MnB2 (space group P6/mmm) was studied in DFT (PBE) (remark: not the ground state), where its longitudinal wave velocity of the polycrystalline aggregate equals 9.393 km/s, its S-wave velocity of the polycrystalline material equals 5.564 km/s and its Debye temperature (elastic) equals 935.5 K. Experiment gives it a Debye temperature of 632 K (calorimetric, low-temperature specific heat).